Computed values

Crystal; Space group; Case; Theory; Remark; Result
bilayer of a-HfO2 on top of a-InGaZnO4; -; "In atom (bonded to 5 O at 2.06 to 2.44 Å and 1 F at 2.11 Å; bonded to the added F; 1.6 Å into the amorphous InGaZnO4 from the interface) at an O vacancy with added F (charge +1; 0.9 Å into the amorphous InGaZnO4 from the interface) in a stack"; r2SCAN ΔSCF on HSE06 geometries; "atoms' shifts narrowly missed their lab check; one small model of the interface; includes a wider rearrangement of the stack"; core-level In 3d binding-energy shift (relative to the same atom without the defect) 0.22 eV
a-In–Ga–Zn–O with cation ratio In:Ga:Zn = 2:3:1; -; "In atom (neighbours O at 2.13, 2.16, 2.18, 2.19, 2.26 and 2.26 Å; nearest metal Zn at 2.86 Å; 2.67 Å from the defect) at interstitial H (charge +1; as a hydroxyl; nearest metals Ga at 2.6 Å, Zn at 2.6 Å, In at 2.7 Å, In at 2.7 Å and In at 2.7 Å)"; HSE06 ΔSCF on r2SCAN geometries; "not checked against measurements; a learned potential made the glass; the structure isn't a minimum in HSE06; includes a lasting rearrangement of the glass; without the cell's charged background, about 0.2 eV higher per unit of positive charge"; core-level In 3d binding-energy shift (relative to its element's mean in the defect-free film) 0.03 eV
a-In–Ga–Zn–O with cation ratio In:Ga:Zn = 2:1:2; -; "In atom (neighbours O at 2.10, 2.10, 2.15, 2.27, 2.34 and 2.34 Å; nearest metal Zn at 2.89 Å; 3.76 Å from the defect) at interstitial H (charge +1; as a hydroxyl; nearest metals Zn at 2.5 Å, Ga at 2.5 Å, Zn at 2.5 Å, In at 2.7 Å and In at 2.7 Å)"; r2SCAN ΔSCF; "not checked against measurements; a learned potential made the glass; includes a lasting rearrangement of the glass; without the cell's charged background, about 0.2 eV higher per unit of positive charge"; core-level In 3d binding-energy shift (relative to its element's mean in the defect-free film) -0.09 eV
indium phosphide InP; -; Mg-Se pair (Mg_In–Se_P), charge 0, atom: In with 3 P at 2.54 Å and 1 Se at 2.70 Å, 2.7 Å from the defect; PBEsol ΔSCF on r2SCAN geometries; "such values missed their lab check, which had only other elements; one k-point can split like atoms by about 0.3 eV"; core-level In 3d binding-energy shift (relative to the perfect crystal) 0.27 eV
a-In–Ga–Zn–O with cation ratio In:Ga:Zn = 5:1:6; -; "In atom (with a share of the trapped electrons; neighbours O at 2.10, 2.32, 2.35, 2.39 and 2.47 Å; nearest metal Zn at 2.72 Å; 2.86 Å from the defect) at interstitial H (charge -1; as a hydroxyl; nearest metals Zn at 2.6 Å, In at 2.7 Å, Ga at 2.8 Å, In at 2.9 Å and In at 2.9 Å)"; HSE06 ΔSCF on r2SCAN geometries; "not checked against measurements; a learned potential made the glass; it may ionize in a larger cell; metals trap two of the electrons, and in HSE06 such forms are almost never as stable as charge +1; without the cell's charged background, about 0.2 eV higher per unit of positive charge"; core-level In 3d binding-energy shift (relative to its element's mean in the defect-free film) -0.67 eV
In2O3 in the amorphous phase; -; "In atom (with a share of the trapped electrons; neighbours O at 2.14, 2.17 and 2.18 Å; H at 2.08 Å; nearest metal In at 2.85 Å; 1.69 Å from the defect) at an O vacancy holding one H (charge -1; as H on metal; the missing O was bonded to 3 In; nearest metals In at 1.7 Å, In at 1.9 Å, In at 2.2 Å, In at 3.3 Å and In at 3.7 Å)"; HSE06 ΔSCF on r2SCAN geometries; "not checked against measurements; a learned potential made the glass; the structure isn't a minimum in HSE06; it may ionize in a larger cell; metals trap two of the electrons, and in HSE06 such forms are almost never as stable as charge +1; without the cell's charged background, about 0.2 eV higher per unit of positive charge"; core-level In 3d binding-energy shift (relative to its element's mean in the defect-free film) -0.21 eV
amorphous In-Ga-Zn oxide (In:Ga:Zn = 2:1:1); -; "In atom (neighbours O at 2.08, 2.13, 2.32, 2.37 and 2.49 Å; H at 1.77 Å; nearest metal In at 3.27 Å; 1.77 Å from the defect) at an O vacancy with one H 2.6 Å away (charge -1; as H on metal; the missing O was bonded to 3 In; the metals nearest to the vacant site are In at 1.7 Å, In at 1.8 Å, In at 2.3 Å, In at 3.1 Å and Ga at 3.4 Å)"; HSE06 ΔSCF on r2SCAN geometries; "not checked against measurements; a learned potential made the glass; it may ionize in a larger cell; metals trap two of the electrons, and in HSE06 such forms are almost never as stable as charge +1; without the cell's charged background, about 0.2 eV higher per unit of positive charge"; core-level In 3d binding-energy shift (relative to its element's mean in the defect-free film) -0.21 eV
a-In–Ga–Zn–O with cation ratio In:Ga:Zn = 10:1:1; -; "In atom (neighbours O at 2.11, 2.16, 2.18 and 2.22 Å; H at 1.76 Å; nearest metal In at 3.09 Å; 1.76 Å from the defect) at an O vacancy with one H 2.3 Å away (charge -1; as H on metal; the missing O was bonded to 3 In; the metals nearest to the vacant site are In at 1.5 Å, In at 1.9 Å, In at 2.3 Å, In at 3.1 Å and In at 3.5 Å)"; HSE06 ΔSCF on r2SCAN geometries; "not checked against measurements; a learned potential made the glass; it may ionize in a larger cell; metals trap two of the electrons, and in HSE06 such forms are almost never as stable as charge +1; without the cell's charged background, about 0.2 eV higher per unit of positive charge"; core-level In 3d binding-energy shift (relative to its element's mean in the defect-free film) -0.21 eV
a-In–Ga–Zn–O with cation ratio In:Ga:Zn = 5:1:3; -; "In atom (with a share of the trapped electrons; neighbours O at 2.14, 2.17, 2.23 and 2.30 Å; nearest metal In at 2.92 Å; 1.81 Å from the defect) at an O vacancy holding one H (charge -1; as H on metal; the missing O was bonded to 4 In; nearest metals In at 1.8 Å, In at 1.9 Å, In at 2.1 Å, In at 2.8 Å and Ga at 3.7 Å)"; HSE06 ΔSCF on r2SCAN geometries; "not checked against measurements; a learned potential made the glass; it may ionize in a larger cell; metals trap two of the electrons, and in HSE06 such forms are almost never as stable as charge +1; without the cell's charged background, about 0.2 eV higher per unit of positive charge"; core-level In 3d binding-energy shift (relative to its element's mean in the defect-free film) -0.56 eV
a-SiO2-coated a-InGaZnO4 (model structure 2); -; "In atom (bonded to 4 O at 2.07 to 2.25 Å and 1 N at 2.09 Å; bonded to the added N; 1.6 Å into the amorphous InGaZnO4 from the interface) at an O vacancy with 2 N in place of 2 O beside it (charge 0; 1.3 Å into the amorphous InGaZnO4 from the interface) in a stack"; HSE06 ΔSCF; "atoms' shifts narrowly missed their lab check; one small model of the interface; includes a wider rearrangement of the stack; atoms move off their sites"; core-level In 3d binding-energy shift (relative to the same atom without the defect) 0.16 eV
a-In-Ga-O (cation ratio In:Ga = 1:5); -; "In atom (neighbours O at 2.15, 2.16, 2.16 and 2.23 Å; H at 1.68 Å; nearest metal Ga at 2.87 Å; 1.68 Å from the defect) at an O vacancy holding one H (charge -1; as H on metal; the missing O was bonded to 1 In and 2 Ga; nearest metals Ga at 1.4 Å, Ga at 1.6 Å, In at 2.4 Å, Ga at 2.9 Å and Ga at 3.4 Å)"; LAK ΔSCF on r2SCAN geometries; "not checked against measurements; a learned potential made the glass; metals trap two of the electrons, and in HSE06 such forms are almost never as stable as charge +1; without the cell's charged background, about 0.2 eV higher per unit of positive charge"; core-level In 3d binding-energy shift (relative to its element's mean in the defect-free film) -0.38 eV
a-In-Ga-O (cation ratio In:Ga = 3:1); -; "In atom (with a share of the trapped electrons; neighbours O at 2.06, 2.09, 2.11 and 2.25 Å; nearest metal In at 2.85 Å; 6.52 Å from the defect) at interstitial H (charge -1; as a hydroxyl; nearest metals In at 2.5 Å, In at 2.5 Å, In at 2.6 Å, In at 2.8 Å and In at 3.2 Å)"; r2SCAN ΔSCF; "not checked against measurements; a learned potential made the glass; metals trap two of the electrons, and in HSE06 such forms are almost never as stable as charge +1; includes a lasting rearrangement of the glass; without the cell's charged background, about 0.2 eV higher per unit of positive charge"; core-level In 3d binding-energy shift (relative to its element's mean in the defect-free film) -0.40 eV
a-In-Zn-O (cation ratio In:Zn = 2:1); -; random atom, no defects introduced; LAK ΔSCF on r2SCAN geometries; "not checked against measurements; a learned potential made the glass"; "core-level In 3d binding-energy shift (relative to its element's mean in the defect-free film, mean over 16 sites) -0.06 eV; core-level In 3d binding-energy shift (relative to its element's mean in the defect-free film, lowest of 16 sites) -0.43 eV; core-level In 3d binding-energy shift (relative to its element's mean in the defect-free film, highest of 16 sites) 0.58 eV; scatter (1σ) of the core-level In 3d binding-energy shift (over 16 sites) 0.27 eV; core-level In 3d binding-energy shift (relative to its element's mean in the defect-free film, mean over the 3 sites where it's bonded to 5 O) 0.10 eV; core-level In 3d binding-energy shift (relative to its element's mean in the defect-free film, mean over the 12 sites where it's bonded to 6 O) -0.15 eV"
a-In-Ga-O (cation ratio In:Ga = 2:1); -; "In atom (with a share of the trapped electrons; neighbours O at 2.16, 2.21, 2.39 and 2.52 Å; nearest metal In at 3.09 Å; 2.83 Å from the defect) at interstitial H (charge -1; as a hydroxyl; nearest metals In at 2.5 Å, Ga at 2.7 Å, In at 2.8 Å, In at 2.8 Å and Ga at 2.9 Å)"; HSE06 ΔSCF on r2SCAN geometries; "not checked against measurements; a learned potential made the glass; it may ionize in a larger cell; metals trap two of the electrons, and in HSE06 such forms are almost never as stable as charge +1; includes a lasting rearrangement of the glass; without the cell's charged background, about 0.2 eV higher per unit of positive charge"; core-level In 3d binding-energy shift (relative to its element's mean in the defect-free film) -0.60 eV
a-In-Ga-O (cation ratio In:Ga = 1:1); -; "In atom (with a share of the trapped electrons; neighbours O at 2.11, 2.18, 2.22 and 2.32 Å; nearest metal In at 2.96 Å; 2.6 Å from the defect) at interstitial H (charge -1; as a hydroxyl; nearest metals Ga at 2.4 Å, In at 2.5 Å, In at 2.6 Å, Ga at 3.1 Å and In at 3.2 Å)"; HSE06 ΔSCF on r2SCAN geometries; "not checked against measurements; a learned potential made the glass; metals trap two of the electrons, and in HSE06 such forms are almost never as stable as charge +1; includes a lasting rearrangement of the glass; without the cell's charged background, about 0.2 eV higher per unit of positive charge"; core-level In 3d binding-energy shift (relative to its element's mean in the defect-free film) -0.29 eV
a-In-Zn-O (cation ratio In:Zn = 1:2); -; "In atom (neighbours O at 2.04, 2.06, 2.10, 2.20 and 2.47 Å; nearest metal Zn at 3.18 Å), pristine, quenched model 4"; r2SCAN ΔSCF; "not checked against measurements; a learned potential made the glass"; core-level In 3d binding-energy shift (relative to its element's mean in the defect-free film) 0.13 eV
amorphous In-Ga-Zn oxide (In:Ga:Zn = 1:1:2); -; "In atom (neighbours O at 2.05, 2.11, 2.17, 2.25, 2.27 and 2.55 Å; nearest metal Zn at 3.14 Å; 2.74 Å from the defect) at interstitial H (charge +1; as a hydroxyl; nearest metals Zn at 2.4 Å, In at 2.6 Å, In at 2.7 Å, Zn at 2.9 Å and Zn at 3.0 Å)"; HSE06 ΔSCF on r2SCAN geometries; "not checked against measurements; a learned potential made the glass; without the cell's charged background, about 0.2 eV higher per unit of positive charge"; core-level In 3d binding-energy shift (relative to its element's mean in the defect-free film) 0.43 eV
amorphous In-Ga-Zn oxide (In:Ga:Zn = 3:1:1); -; "In atom (with a share of the trapped electrons; neighbours O at 2.17, 2.18 and 2.19 Å; nearest metal Zn at 3.01 Å; 1.89 Å from the defect) at an O vacancy with one H 2.7 Å away (charge -1; as H on metal; the missing O was bonded to 4 In; the metals nearest to the vacant site are In at 1.9 Å, In at 2.3 Å, In at 2.6 Å, In at 2.7 Å and In at 2.8 Å)"; HSE06 ΔSCF on r2SCAN geometries; "not checked against measurements; a learned potential made the glass; it may ionize in a larger cell; metals trap two of the electrons, and in HSE06 such forms are almost never as stable as charge +1; without the cell's charged background, about 0.2 eV higher per unit of positive charge"; core-level In 3d binding-energy shift (relative to its element's mean in the defect-free film) -0.69 eV
a-In-Ga-O (cation ratio In:Ga = 1:2); -; "In atom (neighbours O at 2.08, 2.19, 2.19, 2.21, 2.27 and 2.47 Å; nearest metal Ga at 3.12 Å; 3.1 Å from the defect) at interstitial H (charge +1; as a hydroxyl; nearest metals Ga at 2.4 Å, In at 2.6 Å, In at 2.7 Å, In at 2.9 Å and Ga at 3.1 Å)"; HSE06 ΔSCF on r2SCAN geometries; "not checked against measurements; a learned potential made the glass; without the cell's charged background, about 0.2 eV higher per unit of positive charge"; core-level In 3d binding-energy shift (relative to its element's mean in the defect-free film) 0.24 eV
low-density a-InGaZnO4 (ρ = 5.53 g/cm³); -; "In atom (neighbours O at 2.06, 2.19, 2.24 and 2.32 Å; H at 1.73 Å; nearest metal Zn at 2.94 Å; 1.73 Å from the defect) at an O vacancy with one H 4.3 Å away (charge +1; as H on metal; the missing O was bonded to 3 Ga and 1 Zn; the metals nearest to the vacant site are Ga at 2.1 Å, Zn at 2.2 Å, Ga at 2.4 Å, Ga at 2.5 Å and Ga at 3.1 Å)"; r2SCAN ΔSCF; "not checked against measurements; a learned potential made the glass; the structure isn't a minimum in HSE06; without the cell's charged background, about 0.2 eV higher per unit of positive charge"; core-level In 3d binding-energy shift (relative to its element's mean in the defect-free film) 0.22 eV
a-In-Zn-O (cation ratio In:Zn = 5:1); -; "In atom (neighbours O at 2.08, 2.13, 2.18 and 2.24 Å; H at 1.80 Å; nearest metal Zn at 3.10 Å; 1.8 Å from the defect) at two interstitial H from a split H2 (charge 0; as one H on metal and a hydroxyl; the metals nearest to either H are In at 1.8 Å, Zn at 2.3 Å, In at 2.6 Å, In at 2.8 Å and In at 3.2 Å)"; r2SCAN ΔSCF; "not checked against measurements; a learned potential made the glass"; core-level In 3d binding-energy shift (relative to its element's mean in the defect-free film) -0.43 eV
a-In–Ga–Zn–O with cation ratio In:Ga:Zn = 1:3:2; -; "In atom (with a share of the trapped electrons; neighbours O at 2.12, 2.15, 2.21 and 2.23 Å; nearest metal In at 2.74 Å; 3.24 Å from the defect) at interstitial H (charge -1; as a hydroxyl; nearest metals Ga at 2.3 Å, Zn at 2.5 Å, Zn at 3.0 Å, In at 3.2 Å and Zn at 3.4 Å)"; LAK ΔSCF on r2SCAN geometries; "not checked against measurements; a learned potential made the glass; metals trap two of the electrons, and in HSE06 such forms are almost never as stable as charge +1; without the cell's charged background, about 0.2 eV higher per unit of positive charge"; core-level In 3d binding-energy shift (relative to its element's mean in the defect-free film) -0.65 eV
a-In–Ga–Zn–O with cation ratio In:Ga:Zn = 4:1:1; -; "In atom (neighbours O at 2.08, 2.12, 2.15, 2.17, 2.35 and 2.39 Å; nearest metal In at 3.07 Å), pristine, quenched model 5"; r2SCAN ΔSCF; "not checked against measurements; a learned potential made the glass"; core-level In 3d binding-energy shift (relative to its element's mean in the defect-free film) -0.13 eV
bilayer of a-HfO2 on top of a-InGa3Zn2O8; -; "In atom (bonded to 3 O at 2.08 to 2.15 Å and 1 N at 2.17 Å; bonded to the added N; 6.0 Å into the amorphous InGa3Zn2O8 from the other interface) at N on O's site with added H (charge 0; 4.9 Å into the amorphous InGa3Zn2O8 from the interface) in a stack"; HSE06 ΔSCF; "atoms' shifts narrowly missed their lab check; one small model of the interface; includes a wider rearrangement of the stack"; core-level In 3d binding-energy shift (relative to the same atom without the defect) -0.18 eV
amorphous In-Zn oxide (In:Zn = 1:1); -; "In atom (neighbours O at 2.04, 2.04, 2.10, 2.20 and 2.59 Å; nearest metal Zn at 3.00 Å; 2.74 Å from the defect) at an O vacancy (charge +2; the missing O was bonded to 4 In; nearest metals In at 2.6 Å, In at 2.7 Å, In at 2.7 Å, In at 2.8 Å and Zn at 3.4 Å)"; r2SCAN ΔSCF; "not checked against measurements; a learned potential made the glass; includes a lasting rearrangement of the glass; without the cell's charged background, about 0.2 eV higher per unit of positive charge"; core-level In 3d binding-energy shift (relative to its element's mean in the defect-free film) 0.48 eV
a-In–Ga–Zn–O with cation ratio In:Ga:Zn = 3:1:2; -; "In atom (with a share of the trapped electrons; neighbours O at 2.08, 2.09, 2.14 and 2.14 Å; H at 1.98 Å; nearest metal Zn at 3.11 Å; 1.98 Å from the defect) at an O vacancy with one H 3.3 Å away (charge -1; as H on metal; the missing O was bonded to 3 In and 1 Zn; the metals nearest to the vacant site are In at 1.7 Å, In at 2.1 Å, In at 2.5 Å, In at 2.7 Å and Zn at 3.7 Å)"; LAK ΔSCF on r2SCAN geometries; "not checked against measurements; a learned potential made the glass; it may ionize in a larger cell; metals trap two of the electrons, and in HSE06 such forms are almost never as stable as charge +1; without the cell's charged background, about 0.2 eV higher per unit of positive charge"; core-level In 3d binding-energy shift (relative to its element's mean in the defect-free film) -0.46 eV
a-In–Ga–Zn–O with cation ratio In:Ga:Zn = 2:1:3; -; "In atom (with a share of the trapped electrons; neighbours O at 2.08, 2.12 and 2.31 Å; nearest metal Zn at 2.61 Å; 1.79 Å from the defect) at an O vacancy holding one H (charge -1; as H on metal; the missing O was bonded to 2 In and 2 Zn; nearest metals Zn at 1.7 Å, In at 1.8 Å, Zn at 2.0 Å, In at 2.4 Å and In at 3.5 Å)"; r2SCAN ΔSCF; "not checked against measurements; a learned potential made the glass; it may ionize in a larger cell; metals trap two of the electrons, and in HSE06 such forms are almost never as stable as charge +1; without the cell's charged background, about 0.2 eV higher per unit of positive charge"; core-level In 3d binding-energy shift (relative to its element's mean in the defect-free film) -0.65 eV
a-In–Ga–Zn–O with cation ratio In:Ga:Zn = 3:2:1; -; "In atom (with a share of the trapped electrons; neighbours O at 2.06, 2.20, 2.25, 2.26 and 2.42 Å; nearest metal In at 2.93 Å; 3.33 Å from the defect) at an O vacancy holding one H (charge -1; as H on metal; the missing O was bonded to 2 In and 1 Ga; nearest metals Ga at 1.9 Å, In at 2.3 Å, In at 2.3 Å, In at 3.3 Å and In at 3.5 Å)"; HSE06 ΔSCF on r2SCAN geometries; "not checked against measurements; a learned potential made the glass; it may ionize in a larger cell; metals trap two of the electrons, and in HSE06 such forms are almost never as stable as charge +1; without the cell's charged background, about 0.2 eV higher per unit of positive charge"; core-level In 3d binding-energy shift (relative to its element's mean in the defect-free film) -0.34 eV
amorphous Al2O3 on amorphous InGaZnO4; -; "In atom (bonded to 1 N at 2.12 Å and 5 O at 2.17 to 2.45 Å; bonded to the added N; 1.0 Å into the amorphous InGaZnO4 from the interface) at an O vacancy with added N (charge -1; 0.1 Å into the amorphous InGaZnO4 from the interface) in a stack"; HSE06 ΔSCF; "atoms' shifts narrowly missed their lab check; one small model of the interface; includes a wider rearrangement of the stack"; core-level In 3d binding-energy shift (relative to the mean line inside the amorphous InGaZnO4 without the defect) -0.65 eV
a-In–Ga–Zn–O with cation ratio In:Ga:Zn = 1:2:1; -; metal atom (of those within 4 Å) whose 1s level changes most at interstitial H (charge +1); r2SCAN ΔSCF; "not checked against measurements; a learned potential made the glass; without the cell's charged background, about 0.2 eV higher per unit of positive charge; some sites include a lasting rearrangement of the glass"; "core-level In 3d binding-energy shift (relative to its element's mean in the defect-free film, lowest of 10 sites where that is In) 0.04 eV; core-level In 3d binding-energy shift (relative to its element's mean in the defect-free film, highest of 10 sites where that is In) 1.00 eV; core-level In 3d binding-energy shift (relative to its element's mean in the defect-free film, mean over the 4 sites where it's bonded to 5 O) 0.65 eV; core-level In 3d binding-energy shift (relative to its element's mean in the defect-free film, mean over the 5 sites where it's bonded to 6 O) 0.18 eV; core-level Zn 2p binding-energy shift (relative to its element's mean in the defect-free film, mean over 13 sites where that is Zn) 0.28 eV; core-level Zn 2p binding-energy shift (relative to its element's mean in the defect-free film, lowest of 13 sites where that is Zn) -0.37 eV"
β-Ga2O3; C2/m; In-Sn pair (In_Ga–Sn_Ga), charge +1, on the Ga site with 6 O at 1.94 to 2.07 Å, atom: In with 6 O at 2.06 to 2.23 Å, part of the defect; HSE06 ΔSCF on r2SCAN geometries; such values missed their lab check, which had only other elements; core-level In 3d binding-energy shift (relative to In on Ga's site at charge 0) 0.47 eV
CuAu-type InGaAs2; -; Ru substituting for Ga, In and Ga in alternate (001) planes (the real alloy is mostly random), charge +1, atom: In with 4 As at 2.62 to 2.67 Å, 4.2 Å from the defect; PBEsol ΔSCF on r2SCAN geometries; "such values missed their lab check, which had only other elements; one k-point can split like atoms by about 0.3 eV"; core-level In 3d binding-energy shift (relative to the perfect crystal) 0.10 eV